r2SCAN+rVV10 gives an unsupported 8-cation-layer (011) slab cleaved from ferroelectric o-ZrO2 (Pca21) (polar axis: c, cell: 1x2 (76 Å²), adsorbates: OH⁻ (positive face) and H⁺ (negative face), pairs per cell: 1) (remark: not checked against measurements; includes the effect of the field from its faces' net charge; the bare film is only metastable) an adsorption energy ΔE_ads of H2O on the bare slab, normalized per pair of surface charges added (negative if stabilizing) of -3.295 eV. HSE06 predicts that interstitial O2 in a-InGaZnO4 (average over sites adjacent to voids) (remark: a learned potential made the glass; not checked against measurements; it may sooner change its charge at most sites; a lower hop is often missed; one hop doesn't show how mobile it is; the sites that gave a value needn't be typical) has a lowest activation barrier ΔE‡ for single-step O2 migration (charge 0) of 1.91 eV.